Simulation summary

We ran r²SCAN on 4H-BaRuO3 (P63/mmc) and found that its calculated density is 6.97 g cm⁻³, its energy relative to the most stable decomposition products is -29 meV atom⁻¹, its cohesive energy (E_coh) is 5.42 eV atom⁻¹ and its DOS(E_F) is 0.33 per eV per atom.
We ran r²SCAN on MgMnO4 (P-1, no. 2) and found that its calculated density is 3.35 g cm⁻³, its energy relative to the most stable decomposition products is 163 meV atom⁻¹ and its cohesive energy (E_coh) is 4.61 eV atom⁻¹.
We ran r²SCAN on KBaYH6 (F-43m, no. 216) and found that its calculated density is 2.72 g cm⁻³, its energy relative to the most stable decomposition products is 272 meV atom⁻¹ and its cohesive energy (E_coh) is 2.66 eV atom⁻¹.
We ran r²SCAN on delafossite CuInO2 and found that its calculated density is 6.39 g cm⁻³, its energy relative to the most stable decomposition products is 21 meV atom⁻¹ and its cohesive energy (E_coh) is 4.31 eV atom⁻¹.
We ran r²SCAN+U+rVV10 on Fe2Cr4O15 (P1) and found that its calculated density is 3.01 g cm⁻³ and its energy relative to the most stable decomposition products is 46 meV atom⁻¹.
We ran GGA-PBEsol on LiTi2V3O12 (Cmcm, no. 63) and found that its calculated density is 3.34 g cm⁻³ and its energy relative to the most stable decomposition products is 38 meV atom⁻¹.
When PtGe2 (Fm-3m) is calculated with r²SCAN, the calculated density is 10.38 g cm⁻³, the energy relative to the most stable decomposition products is 67 meV atom⁻¹, the cohesive energy (E_coh) is 4.75 eV atom⁻¹ and the DOS(E_F) is 0.37 per eV per atom.
When Al24GeSi5O48 (P2/m, no. 10) is calculated with r²SCAN, the calculated density is 3.62 g cm⁻³ and the cohesive energy (E_coh) is 6.35 eV atom⁻¹.
We ran r²SCAN on ordered In0.8Al0.2N (P21, no. 4) and found that its calculated density is 6.43 g cm⁻³, its energy relative to the most stable decomposition products is 14 meV atom⁻¹ and its cohesive energy (E_coh) is 4.11 eV atom⁻¹.
We ran r²SCAN on Hf3ZrO8 (P-42m) and found that its calculated density is 9.42 g cm⁻³, its energy relative to the most stable decomposition products is 44 meV atom⁻¹ and its cohesive energy (E_coh) is 7.72 eV atom⁻¹.
We ran r²SCAN on Zn23GaCr7TaN32 (Cm, no. 8) and found that its calculated density is 5.84 g cm⁻³, its energy relative to the most stable decomposition products is 8 meV atom⁻¹ and its cohesive energy (E_coh) is 3.79 eV atom⁻¹.
When Hf4Ru5Si (P4/mmm, no. 123) is calculated with r²SCAN, the calculated density is 12.97 g cm⁻³, the energy relative to the most stable decomposition products is 65 meV atom⁻¹, the cohesive energy (E_coh) is 6.95 eV atom⁻¹ and the DOS(E_F) is 0.14 per eV per atom.
We ran r²SCAN on IrSn3 (Cmce) and found that its calculated density is 10.38 g cm⁻³, its energy relative to the most stable decomposition products is 54 meV atom⁻¹, its cohesive energy (E_coh) is 4.40 eV atom⁻¹ and its DOS(E_F) is 0.29 per eV per atom.
When Li2MnW3O12 (P2/c, no. 13) is calculated with r²SCAN+U, the calculated density is 7.13 g cm⁻³ and the energy relative to the most stable decomposition products is 27 meV atom⁻¹.
We ran r²SCAN on Hf2MnIr (Amm2, no. 38) and found that its calculated density is 14.01 g cm⁻³, its energy relative to the most stable decomposition products is 148 meV atom⁻¹, its cohesive energy (E_coh) is 6.26 eV atom⁻¹ and its DOS(E_F) is 0.80 per eV per atom.
We ran r²SCAN+rVV10 on SnO (Pca21, no. 29) and found that its calculated density is 5.88 g cm⁻³, its energy relative to the most stable decomposition products is 59 meV atom⁻¹ and its cohesive energy (E_coh) is 4.56 eV atom⁻¹. In the lab, SnO (P4/nmm) shows a density of 6.45 g/cm³ (given as specific gravity) and a cohesive energy of 837.1 kJ/mol (atomisation enthalpy at 298 K).